Simulation summary

1. AuGa₄ in I4/mmm: r2SCAN meta-GGA net spin moment 0.00 μB per atom
2. BeZnSi in F4̄3m: r2SCAN meta-GGA net spin moment 0.00 μB per atom